DFT results

| Formula | System | Functional | Remark | Dissolution energy of SiO2 (α-cristobalite) with formation of monoclinic ZrO2 [eV per Si] |
|---|---|---|---|---|
| m-ZrO2 (-111) slab in vacuum (P21/c, 6 cation layers) | with 2 H2O taken up on each face, doped with 1 Si for Zr per 44 Å² cell, dopants in the middle layers | PBEsol on r²SCAN+rVV10 geometries | not checked against measurements | 1.975 |